crystal & symmetry & system & theory & defect formation energy [eV] \\
\hline
orthorhombic AuAsTe & Pnma & point defect V_Te^0, 24-atom cell, from the pure elements & PBEsol & 1.55 \\
hexagonal sodium peroxide & P6_3/mmc & point defect He_i^0, 32-atom cell, O-rich & r2SCAN+D3(BJ) & 0.69 \\
Y2CI2 & P-3m1 & neutral Y vacancy, 45-atom cell, from the pure elements & r2SCAN+D3(BJ) & 6.77 \\
Rb2OsO2F4 & C2/m & neutral F vacancy, 36-atom cell, from the pure elements & SevenNet-0 (machine-learned potential) & 2.89 \\